First-principles data

formula & system & theory & remark & log10 of the prefactor of desorption of the gaseous product in s⁻¹ (250 °C) & log10 of the rate constant of desorption of the gaseous product in s⁻¹ (250 °C) \\
\hline
α-cristobalite SiO2(101) with 4.9 Si-H per nm² & reaction Si-H* + aniline → Si-NHPh* + H2, 1.63 nm² cell, gas at 10 Pa & transition-state theory on r2SCAN+rVV10 & not checked against measurements & 11.7 & 12.1 \\